gamma-AgI / r2SCAN / static k value: 6.6 [experiment: static permittivity = 7 (zinc blende)]
FePt (space group R-3m, rhombohedral) / r2SCAN / net magnetic moment μ: 1.66 μ_B/atom [experiment: FePt (L1_0, P4/mmm): saturation moment per atom = 1.7 μB (approximate value, magnetometry)]
ordered AgInI0.5Cl0.5Br (space group P4mm, tetragonal) / PBE / effective mass of electrons: 0.41 m_e
CaCN2 (space group R-3m) / PW91 / theoretical E_gap: 3.61 eV
AlBNAs (space group R3m, rhombohedral), external pressure of 0.5 GPa / rev-vdW-DF2 / average DOS within approximately ±0.2 eV of the Fermi level: 0.146 states/eV per atom
ZrSi4C5 (space group P3m1, trigonal) / GFN1-xTB (tight binding) / average volume per atom: 12.4 Å3/atom
CeTi (space group R-3m) / PBEsol / average DOS within approximately ±0.2 eV of the Fermi level: 2.535 states/eV per atom / ⟨v_F⟩: 2.412 10⁵ m/s
Co2Cu (space group P-3m1, trigonal), biaxially strained by +2% in the (0001) plane / MEAM (force field) / ΔE vs. the undeformed cell: 8.384 meV per atom / average in-plane normal stress (+ tensile, − compressive): 5.621 GPa